DFT results

o-lithium manganese dioxide, element: Mn
functional: PBEsol+U+V (U and V by linear response)
largest atomic magnetic moment from PBEsol+U+V: 3.30 μ_B

NiVO₄ (#15), element: Ni
functional: PBEsol+U+V (U and V by linear response)
largest atomic magnetic moment from PBEsol+U+V: 1.30 μ_B